{"compound": "bixbyite In2O3", "space_group": "Ia-3", "system": "Co on In's site, charge 0, spin 2, on the In site with 6 O at a mean 2.18 Å, about S6 symmetry, nucleus: In with 6 O at 2.13 to 2.24 Å, 3.81 Å from the atom with the most spin, mean of 6 alike", "method": "PBEsol on HSE06 geometries", "remark": "the sign means little, as η is near 1", "e²Qq/h of ¹¹⁵In [MHz]": 111}
{"compound": "monoclinic ZnGaInO4", "space_group": "P2/m, No. 10", "system": "Sn replacing In neighboring an In vacancy (SnIn–VIn), Ga and Zn ordered in rows, charge -1, spin 1/2, on the In site with 6 O at a mean 2.19 Å and the In site with 6 O at a mean 2.19 Å, about C1 symmetry, nucleus: In with 6 O at 2.13 to 2.22 Å, 5.06 Å from the atom with the most spin", "method": "HSE06", "e²Qq/h of ¹¹⁵In [MHz]": 153, "ηQ": 0.78, "Voronoi spin population of the atom [electrons]": 0.000}